Computed values

CsBa2LuS4 (Cmmm)
functional: DFT (r2SCAN)
electronic dielectric permittivity εel (r2SCAN meta-GGA): 4.61